crystal; symmetry; functional; result
La3NpO6Cl3; P63/m; r²SCAN shifted to the HSE06 gap; "direct optical absorption onset E_onset at 1 μm⁻¹ 3.19 eV; calculated absorption onset relative to the band gap 0.05 eV; direct optical absorption onset E_onset at 10 μm⁻¹ 4.65 eV; coefficient of direct absorption for 589 nm light 0.00 per μm; ideal PCE at 0.5 μm absorber thickness (direct transitions only) 1.6 %"
C14H6CuN7; C2221; r²SCAN+rVV10; "effective mass of electrons along the crystallographic a axis 1.6 m₀; electron effective mass along [001] 2.3 m₀"
Au2SbTe; R-3m; r2SCAN meta-GGA; "nearest-neighbour Au–Sb distance 2.84 Å; nearest-neighbour Au–Te distance 2.90 Å"
Rh2Ti4S9; #165; r2SCAN meta-GGA; "Im ε_inter at ħω = 3 eV 9.4; Im ε_inter at ħω = 5 eV 8.0"
Sr2Pd; Pnma; r2SCAN meta-GGA; "Sr 4d contribution to N(EF) in states per eV per Sr atom 0.37; Pd 4d contribution to N(EF) in states per eV per Pd atom 0.065"
BaPd2Bi; Pmmn; r²SCAN+rVV10; "Im ε_inter at ħω = 3 eV 7.2; Im ε_inter at ħω = 5 eV 7.0"
MgB2S4; P21/c; HSE06 hybrid DFT; "calculated Eg^dir 4.05 eV; calculated band gap including spin-orbit coupling 4.03 eV"
Ag8Au3; #12; r2SCAN meta-GGA; "single-crystal elastic constant C44 43.3 GPa; single-crystal elastic constant C55 26.3 GPa; single-crystal elastic constant C66 44.3 GPa; single-crystal elastic constant C15 -12.9 GPa; single-crystal elastic constant C25 0.7 GPa; single-crystal elastic constant C35 13.6 GPa"
Tm2O2S; #164; r2SCAN meta-GGA; "m*_DOS (electrons) 1.1 m₀; effective DOS Nc (T = 300 K) 2.8e+19 cm^-3; energy separation between the two lowest conduction bands 1.52 eV; hole effective mass 1.0 m₀; density-of-states mass md* for holes 2.9 m₀; hole effective density of states (Nv) at room temperature 1.2e+20 cm^-3"
CaNi4B; P6/mmm; r2SCAN meta-GGA; "single-crystal elastic constant C11 225 GPa; single-crystal elastic constant C12 107 GPa; single-crystal elastic constant C13 101 GPa; single-crystal elastic constant C33 296 GPa; single-crystal elastic constant C44 65.6 GPa"
Sc6Ga2ON; #225; r2SCAN meta-GGA; heat of formation -1.48 eV per atom
KCmS4; P4/nbm; HSE06 hybrid DFT; calculated band gap 2.10 eV
RbAcMnSe3; #11; r²SCAN+rVV10; V/N 34.2 Å³/atom
Zr2Ni2In; #136; r2SCAN meta-GGA; "Zr 4d contribution to N(EF) in states per eV per Zr atom 0.69; Ni 3d contribution to N(EF) in states per eV per Ni atom 0.32; In 5s contribution to N(EF) in states per eV per In atom 0.018; In 5p contribution to N(EF) in states per eV per In atom 0.34"
CaIr2Ga9; P6/mmm; r2SCAN meta-GGA; "reflectance at 450 nm 59 %; reflectance at 550 nm 60 %; reflectance at 633 nm 58 %; reflectance at 650 nm 57 %"
Fr2Pu2O7; #12; r2SCAN meta-GGA; magnetic moment at the Pu site 1.74 Bohr magnetons